RhBa₃(110) (Cmcm, No. 63), film 12.2 angstroms in thickness | r²SCAN | mean nearest-neighbour distance 2.926 Å | slab thickness between the outermost nuclei 11.46 Å | minimum distance between any two atoms 2.672 Å